compound & case & functional & remark & d$_{min}$(Si–Cl) [Å] & largest bond length d(Si–Cl) [Å] & height relative to the topmost heavy atom of the surface before adsorption [Å] \\
\hline
amorphous HfO2 with 6.7 F per nm² & Si atom (bonded to 4 Cl) of intact adsorbed SiCl4, coverage 0.84 per nm² & r2SCAN+rVV10 & one small patch, and a learned potential made the glass; the surface is metastable, as it has a lower form; at best metastable, as a reacted form is lower & 2.00 & 2.06 & 0.1 \\